crystal & case & theory & result \\
\hline
transition state of the gas-phase protolysis Rh(cod)Cp + HBr → Rh(cod)Br + CpH & singlet path; cod: 1,5-cyclooctadiene & ωB97X-D3(BJ) & modulus of the imaginary frequency ω‡ 456 cm⁻¹; net charge of the first reactant fragment from Hirshfeld population analysis 0.47 e \\
the transition state of the gas-phase ligand exchange WO2Cl2 + SiH(CH3)3 → WH(O)2Cl + SiCl(CH3)3 & singlet path & ωB97X-D3(BJ) & modulus of the imaginary frequency ω‡ 167 cm⁻¹; r_W–Si (extra reactant–reactant bond) 3.23 Å; MBO of the extra W–Si bond between the two reactants 0.15; net charge of the first reactant fragment from Hirshfeld population analysis -0.20 e \\
the transition state of the gas-phase protolysis Hf(CH3O)(OH)3 + H2O → Hf(OH)4 + CH3OH & singlet path & ωB97X-D3(BJ) & modulus of the imaginary frequency ω‡ 797 cm⁻¹; net charge of the first reactant fragment from Hirshfeld population analysis 0.03 e \\
first-order saddle point of the gas-phase OAT reaction NiCl$_2$ + N$_2$O -> NiOCl$_2$ + N$_2$ & quintet path & ωB97X-D3(BJ) & modulus of the imaginary frequency ω‡ 418 cm⁻¹; net charge of the first reactant fragment from Hirshfeld population analysis -0.17 e; fragment spin population of reactant 1 2.03 \\
the transition state of the gas-phase oxidative addition Ru(CH2CHCHCH2)(CO)2 + CH3OH → RuH(CH2CHCHCH2)(CH3O)(CO)2 & singlet path & ωB97X-D3(BJ) & modulus of the imaginary frequency ω‡ 1093 cm⁻¹; net charge of the first reactant fragment from Hirshfeld population analysis 0.23 e \\
second transition state in the aqueous cleavage of the Zn-O bond of Zn(OH)(H2O)2-OZn(OH)(H2O)2 (a cluster model of an oxide of In, Ga, Zn or Sn, such as IGZO or ITO) by H3PO4 & 3 further explicit waters, etchant at 1 mol/L, a path on which the metal first binds the new group; at this point: Zn-O breaks & B3LYP-D4/C-PCM & modulus of the imaginary frequency ω$_i$ 90 cm⁻¹ \\
the transition state of the gas-phase protolysis Cu(P(CH3)3)Cp + CH3OH → Cu(P(CH3)3)(CH3O) + CpH & singlet path & ωB97X-D3(BJ) & modulus of the imaginary frequency ω‡ 762 cm⁻¹; net charge of the first reactant fragment from Hirshfeld population analysis 0.24 e \\
the transition state of the gas-phase silylation TaI5 + Si2Cl6 → Ta(SiCl3)I4 + SiCl3I & singlet path & ωB97X-D3(BJ) & modulus of the imaginary frequency ω‡ 149 cm⁻¹; r_Ta–Cl (extra reactant–reactant bond) 2.57 Å; MBO of the extra Ta–Cl bond between the two reactants 0.53; net charge of the first reactant fragment from Hirshfeld population analysis 0.24 e \\
Pt(CH3)Cl(CO)2 + HCl → PtCl2(CO)2 + CH4 protolysis transition state in the gas phase & reaction path with 2S+1 = 1 & ωB97X-D3(BJ) & modulus of the imaginary frequency ω‡ 796 cm⁻¹; r_Pt–H (extra reactant–reactant bond) 1.93 Å; MBO of the extra Pt–H bond between the two reactants 0.15; net charge of the first reactant fragment from Hirshfeld population analysis 0.39 e \\
activated complex of the insertion SiH(CH$_3$)$_3$(g) + GeH$_2$(g) → CH$_3$GeH$_2$SiH(CH$_3$)CH$_3$(g) & reaction path with spin multiplicity 1 & ωB97X-D3(BJ) & modulus of the imaginary frequency ω‡ 359 cm⁻¹; net charge of the first reactant fragment from Hirshfeld population analysis 0.06 e \\
transition state for gas-phase ligand exchange between ReF$_6$ and BCl$_3$ to give ReClF$_5$ and BCl$_2$F & doublet surface, 2-step mechanism, step 1 & ωB97X-D3(BJ) & modulus of the imaginary frequency ω‡ 195 cm⁻¹; net charge of the first reactant fragment from Hirshfeld population analysis 0.05 e; fragment spin population of reactant 1 0.98 \\
transition state of the gas-phase ligand exchange Ir(Me-amd)(CO)2 + Zn(C2H5)2 → Ir(C2H5)(CO)2 + Zn(Me-amd)(C2H5) & singlet path; Me-amd: N,N'-dimethylacetamidinate & ωB97X-D3(BJ) & modulus of the imaginary frequency ω‡ 132 cm⁻¹; r_Ir–Zn (extra reactant–reactant bond) 2.49 Å; MBO of the extra Ir–Zn bond between the two reactants 0.31; net charge of the first reactant fragment from Hirshfeld population analysis 0.01 e \\
transition state of the gas-phase oxidative addition Rh(hfac)(CO) + HCl → RhH(hfac)Cl(CO) & singlet path, step 1 of 2; hfac: hexafluoroacetylacetonate & ωB97X-D3(BJ) & modulus of the imaginary frequency ω‡ 355 cm⁻¹; net charge of the first reactant fragment from Hirshfeld population analysis -0.11 e \\
transition state of the gas-phase protolysis SiH3N(CH3)2 + CH3CH(CH3)OH → SiH2(N(CH3)2)(OCH(CH3)2) + H2 & reaction path with spin multiplicity 1 & ωB97X-D3(BJ) & modulus of the imaginary frequency ω‡ 1236 cm⁻¹; r_Si–H (extra reactant–reactant bond) 1.91 Å; MBO of the extra Si–H bond between the two reactants 0.15; net charge of the first reactant fragment from Hirshfeld population analysis -0.13 e \\
transition state for gas-phase ligand exchange between ReCl$_5$ and SiH$_2$Cl$_2$ to give ReHCl$_4$ and SiHCl$_3$ & triplet PES & ωB97X-D3(BJ) & modulus of the imaginary frequency ω‡ 95 cm⁻¹; r_Re–Si (extra reactant–reactant bond) 3.00 Å; MBO of the extra Re–Si bond between the two reactants 0.21; r_Cl–Si (extra reactant–reactant bond) 2.98 Å; MBO of the extra Cl–Si bond between the two reactants 0.15; net charge of the first reactant fragment from Hirshfeld population analysis -0.03 e \\